compound	symmetry	system	functional	result
MoAsP	Pca21	-	MS0	mean density of states in a window of roughly ±0.4 eV centred on EF 0.212 states/eV per atom
Zn2Au4ScMg	R3m	R3m atomic arrangement with 50% mixed pairs	r2SCAN	mean density of states in a window of roughly ±0.4 eV centred on EF 0.365 states/eV per atom; E_rel (reference: R-3m ordering, 100% unlike pairs) 32.24 meV/atom
NbHfF6	P4/mmm	P4/mmm atomic arrangement with 33% mixed pairs	r2SCAN	mean density of states in a window of roughly ±0.4 eV centred on EF 0.675 states/eV per atom
GaAl3Fe12	Imm2	treated as non-magnetic	r2SCAN	mean density of states in a window of roughly ±0.4 eV centred on EF 1.939 states/eV per atom
PtNiTa	C2/m	+2% (001) biaxial strain	optPBE-vdW	mean density of states in a window of roughly ±0.4 eV centred on EF 0.537 states/eV per atom
Nb5Ge3	I4/mcm	-	GAM	mean density of states in a window of roughly ±0.4 eV centred on EF 0.455 states/eV per atom
Bi3Ba7S2	I4/mmm	-	PBEsol	mean density of states in a window of roughly ±0.4 eV centred on EF 0.423 states/eV per atom
SnAu14Mn	P4/mmm	-	BEEF-vdW	mean density of states in a window of roughly ±0.4 eV centred on EF 0.376 states/eV per atom; electron spin polarization in an energy window around EF -11.12 %; largest local magnetic moment (spin contribution) 4.145 μ_B